Crystal, Space group, Method, Plasma frequency [eV], Root-mean-square Fermi velocity [×10⁵ m/s], Product of electrical resistivity ρ and carrier mean free path λ [×10⁻¹⁶ Ω m²], Smallest principal plasma frequency [eV], "ωp,max [eV]", ρλ along the most favorable axis [×10⁻¹⁶ Ω m²]
Ga7Al2, P-31m, r2SCAN meta-GGA, 10.82, 14.4, 6.31, 10.80, 10.84, 6.30